Simulation summary

* VB (Pnma): GGA-PBEsol lowest optical-branch frequency at the BZ center (negative for an imaginary mode) 274.9 cm^-1
* SiZn2 (Fm-3m, no. 225), +1% biaxial strain in the (001) plane: DFT-LDA lowest optical-branch frequency at the BZ center (negative for an imaginary mode) 132.9 cm^-1
* CdGeLi2S2Se2 (C2, no. 5): PET-OMAD-S (machine-learned potential) lowest optical-branch frequency at the BZ center (negative for an imaginary mode) 60.74 cm^-1
* ordered Hg0.2Zn0.8Te (R3m, no. 160), at 1 GPa: PET-OMat-S (machine-learned potential) lowest optical-branch frequency at the BZ center (negative for an imaginary mode) 20.94 cm^-1
* lithium orthoniobate (I4/mmm, no. 139), -1.5% biaxial strain in the (110) plane: r2SCAN meta-GGA lowest optical-branch frequency at the BZ center (negative for an imaginary mode) -100.9 cm^-1, mean clamped-ion dielectric constant 4.544, static refractive index n(0) averaged over directions 2.132
* MgHfAg4 (Cmmm), at 3 GPa: SevenNet-l3i5 (machine-learned potential) lowest optical-branch frequency at the BZ center (negative for an imaginary mode) -28.61 cm^-1
* CaSbSn2 (P4/mmm, no. 123), -1.5% biaxial strain in the (001) plane: DFT-LDA lowest optical-branch frequency at the BZ center (negative for an imaginary mode) 59.41 cm^-1
* AgGa2LiS4 (I-4, no. 82): r2SCAN meta-GGA lowest optical-branch frequency at the BZ center (negative for an imaginary mode) 62.27 cm^-1, mean clamped-ion dielectric constant 5.347, static refractive index n(0) averaged over directions 2.312, double refraction (ne − no) -0.003
* TaPd2Ni (P4/mmm), -2.4% biaxial strain in the (001) plane: EAM (force field) (remark: doubtful: it relaxed to a cell whose proportions differ from the given one's by over 8%) lowest optical-branch frequency at the BZ center (negative for an imaginary mode) 86.92 cm^-1
* AgPt (P4/nmm, no. 129): r2SCAN meta-GGA lowest optical-branch frequency at the BZ center (negative for an imaginary mode) 74.84 cm^-1, phonon-limited basal-plane resistivity at 300 K 8.513 uOhm cm, ρc (phonon-limited, 300 K) 13.25 uOhm cm, electron-phonon coupling parameter 0.297, electronic mean free path at T = 300 K 12.05 nm
* Na2O6TeTi (Fm-3m, no. 225): MACE-MPA-0 (machine-learned potential) lowest optical-branch frequency at the BZ center (negative for an imaginary mode) -137.3 cm^-1
* ordered In0.25Al0.75As0.75P0.25 (Pm, no. 6): r2SCAN meta-GGA lowest optical-branch frequency at the BZ center (negative for an imaginary mode) 54.19 cm^-1
* CdNi6Ti (P4/mmm, no. 123): PET-OMat-S (machine-learned potential) lowest optical-branch frequency at the BZ center (negative for an imaginary mode) 106.6 cm^-1
* magnesium germanium nitride (I-42d, no. 122): GGA-PBEsol lowest optical-branch frequency at the BZ center (negative for an imaginary mode) 248.8 cm^-1, mean clamped-ion dielectric constant 5.135, static refractive index n(0) averaged over directions 2.266, double refraction (ne − no) 0.087
* zinc aluminum selenide (P-42m, no. 111), +1.5% uniaxial strain along [110], other dimensions held: r2SCAN meta-GGA lowest optical-branch frequency at the BZ center (negative for an imaginary mode) 87.84 cm^-1, mean clamped-ion dielectric constant 5.659, static refractive index n(0) averaged over directions 2.379
* Ga2MgSeTe3 (P1, no. 1): r2SCAN meta-GGA lowest optical-branch frequency at the BZ center (negative for an imaginary mode) 60.55 cm^-1, mean clamped-ion dielectric constant 7.201, static refractive index n(0) averaged over directions 2.683